crystal, symmetry, system, functional, remark, result
CrNiF6, R-3, -, hybrid DFT (HSE06), -, net spin moment 0.0 μ_B/atom
Cd5SSeTe3, Cm, "+4.5% biaxial strain in the (001) plane, other dimensions held", PBE0, -, calculated bandgap 1.7 eV
NiAg6, R-3m, -, DFT (PBEsol), -, ΔE_f 0.1 eV atom⁻¹
Mn3CuAl4, Pmmm, -, MS-B86bl, doubtful: it includes the strain energy of another functional's geometry, ΔE_f -0.2 eV atom⁻¹
BaCaBiBr, R-3m, -, LDA (VWN), doubtful, harmonic mean of the directional hole effective masses 1.360 m_e
Mg2ZrTaN4, Cmmm, -, hybrid DFT (HSE06), doubtful: it includes the strain energy of another functional's geometry, total energy with respect to the P2/m-ordered phase -29.92 meV per atom
VTaSe4, P2/c, -, HISS, doubtful, mean atomic volume 22 Å3/atom
FeCoGa, P63/mmc, -, RPA@PBEsol, doubtful: it includes the strain energy of another functional's geometry, ΔE_f -0.1 eV atom⁻¹
ZrPt2Ni, I4/mmm, -, DFT (r2SCAN), -, incompressibility 220 GPa
C5H8F4N2O, C2/c, -0.75% biaxial strain in the (001) plane, r²SCAN+rVV10, doubtful, conduction-band effective mass 2.87 m_e
NaHg2AlS4, I-42m, -, DFT (r2SCAN), -, ΔE_f -0.8 eV atom⁻¹
NbPt2, Fd-3m, -, vdW-DF, -, incompressibility 216 GPa
CaZn, Pm-3m, -, DFT (PBEsol), -, electronic density of states near the Fermi level (within about 0.2 eV) 0.663 states/eV per atom; mean carrier speed at the Fermi energy 6.168 10⁵ m/s; arithmetic mean of the Voigt and Reuss shear moduli 24.09 GPa; E_VRH 59.41 GPa; stiffness matrix element C11 57.57 GPa; stiffness matrix element C12 26.87 GPa
ordered Ge0.8125Sn0.1875, R3m, -, WC, doubtful: it includes the strain energy of another functional's geometry, ΔE_f 0.0 eV atom⁻¹
Sr2AuIn, Amm2, -, mBEEF, -, ΔE_f -0.6 eV atom⁻¹
TaCoIrAl5, P2, Pmm2 order, r²SCAN+rVV10, -, electronic density of states near the Fermi level (within about 0.4 eV) 0.446 states/eV per atom
Mo4Ru6CoNi, Cm, "+1.5% uniaxial strain along [001], other dimensions held", HISS, -, electronic density of states near the Fermi level (within about 0.4 eV) 0.696 states/eV per atom
Ca3Ag4In2, C2/m, +1.2% uniaxial strain along [100], SevenNet-l3i5 (machine-learned potential), -, ΔE vs. the undeformed cell 0.410 meV per atom; stress along the uniaxial loading direction (positive for tension) 0.434 GPa
ZrTiGe2O8, I-4, -1.2% biaxial strain in the (001) plane, PBEsol+DMFT, -, calculated bandgap 4.1 eV
Sn2SiGe3Se12, P1, -, DFT (PBEsol), -, ΔE_f -0.2 eV atom⁻¹
SnTe2, P-6m2, -, DFT (PBEsol), doubtful: it includes the strain energy of another functional's geometry, ΔE_f -0.1 eV atom⁻¹
SrPbGeSe4, Ama2, -, hybrid DFT (HSE06), -, calculated bandgap 2.2 eV
Ge2HgS2Te, P-3m1, at 4.5 GPa, AM05, -, electronic density of states near the Fermi level (within about 0.2 eV) 0.117 states/eV per atom
Mg2Hg2Se3S, Pm, -, SevenNet-0 (machine-learned potential), -, ΔE_f -0.7 eV atom⁻¹
Fe3Ni5, R-3m, -, DFT (PBEsol), -, lowest zone-centre optic mode frequency (negative when imaginary) 59.89 cm⁻¹
vanadium monoselenide, P63/mmc, -2% biaxial strain in the (0001) plane, DFT (PBEsol), not the ground state, net spin moment 0.9 μ_B/atom
TaCu, Cmcm, -, DFT (r2SCAN), -, mean atomic volume 15 Å3/atom
Mo2S2SeTe, P3m1, -2% biaxial strain in the (0001) plane, r²SCAN+D3(BJ), -, conduction-band effective mass 0.53 m_e
Y2ZnSnN4, Pm, -, DFT (PBEsol), -, incompressibility 101 GPa
MgNbRuAl, F-43m, -, DFT (r2SCAN), doubtful, harmonic mean of the directional hole effective masses 0.352 m_e
InGa6N7, R3m, -1% uniaxial strain along [1-100], DFT (r2SCAN), -, average strain perpendicular to the loading direction 0.262 %
Fr2HfH6, P-3m1, -, hybrid DFT (HSE06), -, incompressibility 12 GPa